First-principles data

* Cs2GeCl5Br(100) surface (space group I4mm), 7.3-Å-thick slab: hybrid DFT (HSE06) computed band gap 3.5 eV
* CrW5B8 (space group C2): MACE-MPA-0 (machine-learned potential) formation energy -0.3 eV/atom
* In3GaAlAs3Sb2 (space group Cm): DFT (r2SCAN) mean distance from Ga to its 4 nearest neighbours 2.604 Å, mean distance from In to its 4 nearest neighbours 2.707 Å
* HfGe2Si3N8 (space group R-3m), tin replacing silicon, substituted fraction x = 1/6: BEEF-vdW (remark: doubtful: it includes the strain energy of another functional's geometry) substitution energy 3.6 eV
* InSiS3, neutral silicon-on-indium antisite defect in a sheet, vs. pure elements, 30 atoms/cell: DFT (PBEsol) (remark: doubtful) formation energy 1.0 eV
* Y2MoWAs6 (space group Pm): MS-B86bl volume 30 Å³/atom
* Ca2Pd6Sb (space group C2/m): DFT (PBEsol) volume 19 Å³/atom
* Ba2SrTi2O7 (space group Cmmm): DFT (PBEsol) formation energy -3.1 eV/atom
* Cs2Li3GaO4 (space group Ibam), Ni substituting for Li (site 2 of 2), 1 in 12: DFT (r2SCAN) lattice constant a 5.043 Å, lattice constant b 10.06 Å, lattice constant c 11.83 Å, mean distance from the doped site to its 4 nearest neighbours 2.082 Å, change in volume per atom 0.997 %
* Sc4RhGa3 (space group P4/mmm): DFT (r2SCAN) volume 18 Å³/atom
* Fe5Pt4Pd (space group P2/m): HSE12s density of states within about 0.2 eV of the Fermi level 0.350 states/eV per atom, spin polarisation near the Fermi level -37.81 %, largest spin moment on one atom 3.563 μB
* MgRh2, (10-10) thin film, ~13 Å thick, outermost Mg replaced by Al: vdW-DF-C09 work function 4.5 eV
* BaSrLa2Al4O12 (space group I4/mmm): DFT (r2SCAN) density of states within about 0.4 eV of the Fermi level 0.600 states/eV per atom, energy of mixing from BaLaAl2O6 and SrLaAl2O6 in the P4/mmm structure 3.519 meV/atom
* beta-KSiH3, neutral hydrogen self-interstitial, 40-atom host supercell: r2SCAN+D4 net spin moment of the cell 1 μB, largest spin moment on one atom 0.103 μB
* Sc2GaF9 (space group P-3m1): DFT (PBEsol) (remark: doubtful: two programs disagree under PBEsol) volume 15 Å³/atom
* NbSn4S8Se2 (space group P-3m1), bromine replacing selenium, substituted fraction x = 1/6: vdW-DF2 density of states within about 0.4 eV of the Fermi level 0.262 states/eV per atom
* In2Sb4Se4Te5 (space group Cm), nanosheet, number of layers: 2: HSE06+D3(BJ) computed band gap 0.6 eV
* TiMnO4 (space group P2/c): PBEsol+U (remark: not the ground state) magnetic moment 0.5 μB/atom
* InGa2Al2P5(100) surface (space group I-4m2), 5.9-Å-thick slab: r2SCAN+D3(BJ) electron affinity 5.0 eV
* LaScNiS3(010) surface (space group P2_1/m), 5.6-Å-thick slab: hybrid DFT (HSE06) computed smallest direct gap 0.444 eV
* BaMg2Ge2, (100) thin film, ~9 Å thick, outermost Mg replaced by Zn: DFT (PBEsol) work function 3.5 eV
* BaLaBi (space group I4/mmm), neutral lanthanum self-interstitial, 30-atom host supercell: DFT (PBEsol) density of states within about 0.4 eV of the Fermi level 1.083 states/eV per atom
* In2Al2PSb3 (space group Cm), (010) surface, 8.7 Å film: DFT (r2SCAN) computed smallest direct gap 1.540 eV
* Hf3Zr2S4Se6, Sb substituting for Hf (next to 6 Se) in a sheet, 1 in 6: DFT (PBEsol) substitution energy 3.9 eV
* Mg12CSe11 (space group P1), close pair: DFT (r2SCAN) net spin moment of the cell 4 μB, largest spin moment on one atom 1.258 μB
* CuAlTe2 (space group Pm), nanosheet, number of layers: 1: r2SCAN+D3(BJ) mean distance to the nearest neighbour 2.630 Å, height between the outermost atoms 3.394 Å, lattice constant a 4.075 Å, lattice constant b 4.081 Å
* TiIrSi (space group Pnma), scandium replacing titanium, substituted fraction x = 1/8: DFT (r2SCAN) lattice constant a 6.282 Å, lattice constant b 3.875 Å, lattice constant c 7.214 Å, mean distance from the doped site to its 11 nearest neighbours 2.838 Å, change in volume per atom 1.212 %
* Sc4IrCo2 (space group R-3m), Al substituting for Co, 1 in 8: vdW-DF2 substitution energy 0.2 eV
* TaSn2S6 (space group C2/m), nanosheet, number of layers: 2: DFT (r2SCAN) density of states within about 0.2 eV of the Fermi level 0.174 states/eV per atom
* Pt2Fe3Si2 (space group C2/m): DFT (r2SCAN) volume 13 Å³/atom
* NbPtPd4 (space group Cmmm): DFT (r2SCAN) density of states within about 0.2 eV of the Fermi level 0.653 states/eV per atom
* TaMoS3Se (space group Cm), nanosheet, number of layers: 1: rVV10 formation energy -0.9 eV/atom